DFT results

a rearranged form of amorphous HfO2 with F, after adsorbing 5.0 HF per nm² (1.20 nm² cell) was studied in r2SCAN+rVV10 (remark: a rebuilt layer, which a real surface needn't reach; from a provisional projection; one patch of a glass that a learned potential made), where its mean ICOHP of the intact back bonds to Hf before the modification (lifted surface O bonded to 2 H of the added atoms) equals -7.12 eV and its mean ICOHP of the intact back bonds to Hf after the modification (lifted surface O bonded to 2 H of the added atoms) equals -3.75 eV.